Computed values

formula & space group & method & mass that the first step gives off as O2 [%] \\
\hline
Ba3NiIr2O9 & P63/mmc & r²SCAN & 0.5 \\
ilmenite-type zinc metastannate & - & HSE06 & 13.8 \\
SrTi2Nb2O6 & P4/mmm & r²SCAN+U & 5.2 \\
Sr2GaIrO6 & C2/m & r²SCAN & 1.0 \\